Calculated properties

Compound; Symmetry; Case; Method; Workfunction [eV]
Pt4Cu(10-11) surface; R-3m; 9.4 Å thin film; BEEF-vdW; 5.6
BaPdNiZn(11-20) surface; R3m; 8.6 Å thin film; DFT-PBEsol; 3.1
W3Mo3Al2(10-10) surface; R32; 6.0 Å thin film; DFT (r2SCAN); 4.4
LaAg2Zn(11-20) surface; R-3m; 6.9 Å thin film; rev-vdW-DF2; 3.7
SrAgZn2In(010) surface; Imm2; 8.7 Å thin film; DFT (r2SCAN); 3.4
MnNi5(010) surface; Cmmm; 5.2 Å thin film; DFT-PBEsol; 4.8
HfNb2Ga2(100) surface; P4/mbm; 14.0 Å thin film; DFT (r2SCAN); 3.9
MgHf2C(11-20) surface; R3m; 4.9 Å thin film; DFT-PBEsol; 3.4
Sr4RhAg2; -; (110) film, about 13 Å thick (on the ordered crystal's own axes), with Ba for the outermost Sr; hybrid DFT (HSE06); 2.3
Ba2Pt2Al; R-3m; (11-20) surface, 8.7 Å film; DFT (r2SCAN); 2.4
NiCu; -; (001) thin film, ca. 12 Å thick; DFT (LDA); 5.3
Ta2NbCN2; P3m1; (11-20) surface, 5.9 Å film; DFT-PBEsol; 4.3